Simulation summary

thermal ALD of rhodium films on Rh(111) from the β-diketonate precursor Rh(acac)(CO)2 with SiH4 as the second reactant, doses: 10 Pa for 2 s then 100 Pa for 10 s, with 5 s purges, acac: acetylacetonate | a mean-field microkinetic model on rev-vdW-DF2 (worse than guessing on published processes) (remark: this model missed its lab check; the model has no sink for the precursor's carbon, so any that stays limits growth; saturation is unsure, as dense layers rebuild the surface; no growth of Rh, with solid Si favoured; that may be false, as this functional puts deposition too far uphill) | net GPC (Rh, 200 °C) 0.034 atoms/nm²